Calculated properties

According to harmonic transition-state theory on RPBE//rev-vdW-DF2, the reaction CH2OH* → CH2* + OH* on Co/Si-terminated CoSi2(110) has a lg(k_fwd/s⁻¹) at 200 °C of 9.0, a lg(k_fwd/s⁻¹) at 300 °C of 9.7, a lg(k_fwd/s⁻¹) at 400 °C of 10.3 and a log₁₀(k_−1/s⁻¹), reverse step, per site with θ = 1 for each reacting adsorbate, T = 300 °C of -3.6.